| Formula | Space group | Case | Method | Result |
|---|---|---|---|---|
| Ir | Fm-3m | solute W on the (111) surface, unreconstructed, with the B step (close-packed, with a triangular microfacet), on the vicinal (332) surface with terraces 12.5 Å wide, one W per 8.1 Å of step, with W in place of a step-edge Ir atom | PBEsol | Δz above the unrelaxed step-edge atoms -0.12 angstrom; lateral offset from the unrelaxed step edge toward the lower terrace -0.16 angstrom; closest W-Ir contact 2.52 angstrom |
| copper | Fm$\bar{3}$m, cubic | foreign Sb atom on the (111) crystal face, stepped (557) surface, no reconstruction, close-packed A steps separated by 12.4 Å terraces, one topmost-layer Cu replaced by Sb every 7.6 Å along the bottom of the step | PBEsol | Δz above the unrelaxed step-edge atoms -1.46 angstrom; lateral offset from the unrelaxed step edge toward the lower terrace 1.66 angstrom; closest Sb-Cu contact 2.50 angstrom |